Compound, Symmetry, Theory, Result
Cl5CuInK, "C2/c, #15", r2SCAN+rVV10, quadrupole coupling size (Cu) 4.73 MHz; highest NQR line (Cu) 2.63 MHz; field gradient Vzz (In) 3.63 ×10²¹ V/m²; field gradient's asymmetry (In) 0.25; quadrupole coupling size (In) 67.7 MHz; highest NQR line (In) 11.2 MHz
Cs2Cu2S4U, "C2/m, #12", r2SCAN+rVV10, quadrupole coupling size (Cu) 7.46 MHz; highest NQR line (Cu) 3.76 MHz
CsNaBa2I6, R3, r2SCAN+rVV10, quadrupole coupling size (Na) 0.091 MHz; highest NQR line (Na) 0.045 MHz
Co3Ti2Zn, "P4/mmm, #123", r2SCAN, quadrupole coupling size (Zn) 6.90 MHz; highest NQR line (Zn) 2.07 MHz
Cu2LaPSi, "I4mm, #107", r2SCAN, quadrupole coupling size (Cu) 7.15 MHz; highest NQR line (Cu) 3.69 MHz; field gradient Vzz (Si) 4.80 ×10²¹ V/m²; field gradient's asymmetry (Si) 0.00; field gradient Vzz (P) 5.38 ×10²¹ V/m²; field gradient's asymmetry (P) 0.00
Ag2As2BaSr, "P-3m1, #164", r2SCAN+rVV10, quadrupole coupling size (As) 73.2 MHz; highest NQR line (As) 36.6 MHz
BiPd2Te2, "P63/mmc, #194", r2SCAN+rVV10, quadrupole coupling size (Pd) 11.5 MHz; highest NQR line (Pd) 3.44 MHz; field gradient Vzz (Te) 4.77 ×10²¹ V/m²; field gradient's asymmetry (Te) 0.00
Cs2Zn3GeAs4, C222, r2SCAN+rVV10, quadrupole coupling size (Ge) 11.9 MHz; highest NQR line (Ge) 1.98 MHz; field gradient Vzz (As) 15.0 ×10²¹ V/m²; field gradient's asymmetry (As) 0.06; quadrupole coupling size (As) 113 MHz; highest NQR line (As) 56.4 MHz
Mg30CoHfO32, P4/mmm, r2SCAN+U, quadrupole coupling size (Hf) 362 MHz; highest NQR line (Hf) 72.8 MHz
Co2Ni4Sc, "I4/mmm, #139", r2SCAN, quadrupole coupling size (Co) 36.1 MHz; highest NQR line (Co) 7.73 MHz; field gradient Vzz (Ni) -2.98 ×10²¹ V/m²; field gradient's asymmetry (Ni) 0.72; quadrupole coupling size (Ni) 11.7 MHz; highest NQR line (Ni) 6.32 MHz
MgSc3Zr2, "P4/mmm, #123", r2SCAN, quadrupole coupling size (Zr) 4.42 MHz; highest NQR line (Zr) 1.33 MHz
TaNbMo2, P4/mmm, r2SCAN, quadrupole coupling size (Nb) 3.28 MHz; highest NQR line (Nb) 0.546 MHz; field gradient Vzz (Mo) 0.07 ×10²¹ V/m²; field gradient's asymmetry (Mo) 0.00; quadrupole coupling size (Mo) 0.037 MHz; highest NQR line (Mo) 0.011 MHz
CuGaPd2, "I4/mmm, #139", r2SCAN, quadrupole coupling size (Cu) 10.4 MHz; highest NQR line (Cu) 5.18 MHz; field gradient Vzz (Ga) -2.48 ×10²¹ V/m²; field gradient's asymmetry (Ga) 0.00; quadrupole coupling size (Ga) 10.3 MHz; highest NQR line (Ga) 5.13 MHz
AlHf2Ir3, "P63/mmc, #194", r2SCAN, quadrupole coupling size (Al) 10.1 MHz; highest NQR line (Al) 3.04 MHz
AlCs2GaSe4, "C2, #5", r2SCAN+rVV10, quadrupole coupling size (Al) 0.792 MHz; highest NQR line (Al) 0.238 MHz
Cs6SrI8, R-3, r2SCAN+rVV10, quadrupole coupling size (Sr) 2.75 MHz; highest NQR line (Sr) 0.458 MHz
BaCuGa, "P-1, #2", r2SCAN+rVV10, quadrupole coupling size (Cu) 18.4 MHz; highest NQR line (Cu) 10.3 MHz; field gradient Vzz (Ga) 4.09 ×10²¹ V/m²; field gradient's asymmetry (Ga) 0.71; quadrupole coupling size (Ga) 16.9 MHz; highest NQR line (Ga) 9.16 MHz
Al2AuNi, "P4/mmm, #123", r2SCAN, quadrupole coupling size (Al) 1.67 MHz; highest NQR line (Al) 0.500 MHz
TaNb5Ru2, I4/mmm, r2SCAN, quadrupole coupling size (Ru) 92.2 MHz; highest NQR line (Ru) 27.6 MHz
Br6H2Re, "P21/c, #14", r2SCAN+rVV10, quadrupole coupling size (H) 0.032 MHz; highest NQR line (H) 0.024 MHz
HfMgSc2, "R-3m, #166", r2SCAN, quadrupole coupling size (Hf) 1256 MHz; highest NQR line (Hf) 269 MHz
InMnS3Sc, "Cmcm, #63", r2SCAN, quadrupole coupling size (Sc) 14.2 MHz; highest NQR line (Sc) 3.03 MHz; field gradient Vzz (In) -3.13 ×10²¹ V/m²; field gradient's asymmetry (In) 0.33; quadrupole coupling size (In) 58.5 MHz; highest NQR line (In) 9.66 MHz
AsCl3N2Sr6, "C2/m, #12", r2SCAN+rVV10, quadrupole coupling size (N) 0.573 MHz; highest NQR line (N) 0.432 MHz
ZrPdGa2, P4/mmm, r2SCAN, quadrupole coupling size (Pd) 8.35 MHz; highest NQR line (Pd) 2.51 MHz; field gradient Vzz (Ga) 7.72 ×10²¹ V/m²; field gradient's asymmetry (Ga) 0.32; quadrupole coupling size (Ga) 31.9 MHz; highest NQR line (Ga) 16.2 MHz
NaBa3US6, R-3c, r2SCAN+rVV10, quadrupole coupling size (Ba) 35.3 MHz; highest NQR line (Ba) 19.1 MHz; field gradient Vzz (S) -0.85 ×10²¹ V/m²; field gradient's asymmetry (S) 0.95; quadrupole coupling size (S) 1.42 MHz; highest NQR line (S) 0.813 MHz
Rh6RuV, "P4/mmm, #123", r2SCAN, quadrupole coupling size (Ru) 11.2 MHz; highest NQR line (Ru) 3.37 MHz
RbBa2PuO6, P21/c, r2SCAN+U, quadrupole coupling size (Ba) 58.0 MHz; highest NQR line (Ba) 32.5 MHz
K2MnS6Zr2, "C2/m, #12", r2SCAN+rVV10, quadrupole coupling size (Mn) 6.16 MHz; highest NQR line (Mn) 1.81 MHz; field gradient Vzz (Zr) 0.192 ×10²¹ V/m²; field gradient's asymmetry (Zr) 0.07; quadrupole coupling size (Zr) 0.818 MHz; highest NQR line (Zr) 0.245 MHz
BrClHTm, "P63mc, #186", r2SCAN+rVV10, quadrupole coupling size (Br) 41.3 MHz; highest NQR line (Br) 20.6 MHz; field gradient Vzz (Cl) 0.52 ×10²¹ V/m²; field gradient's asymmetry (Cl) 0.00; quadrupole coupling size (Cl) 1.03 MHz; highest NQR line (Cl) 0.515 MHz
KPbInBr6, P-31c, r2SCAN+rVV10, quadrupole coupling size (Br) 160 MHz; highest NQR line (Br) 89.3 MHz
C2CrO6Rb, "R-3, #148", r2SCAN+U, quadrupole coupling size (Cr) 1.58 MHz; highest NQR line (Cr) 0.791 MHz; field gradient Vzz (C) 3.00 ×10²¹ V/m²; field gradient's asymmetry (C) 0.00; field gradient Vzz (O) 12.7 ×10²¹ V/m²; field gradient's asymmetry (O) 0.96
Br2CsHgI, "P21/m, #11", r2SCAN+rVV10, quadrupole coupling size (I) 1165 MHz; highest NQR line (I) 349 MHz